Calculated properties

Crystal; Symmetry; Case; Theory; Bader charge of Hf (one atom 3.2 Å from the defect's centre) [e]; Bader charge of O (one atom 3.3 Å from the defect's centre) [e]; Bader charge of Hf (one atom 3.5 Å from the defect's centre) [e]; Bader charge of Hf (one atom 3.6 Å from the defect's centre) [e]; Bader charge of Hf (one atom 3.7 Å from the defect's centre) [e]; Bader charge of O (mean over 2 atoms 3.8 Å from the defect's centre) [e]
monoclinic HfO2; #14; Si(Hf)-S(O) associate, charge 0, on the O site with 4 Hf at 2.14 to 2.25 Å; r2SCAN meta-GGA; 2.59; -1.29; 2.59; 2.66; 2.63; -1.33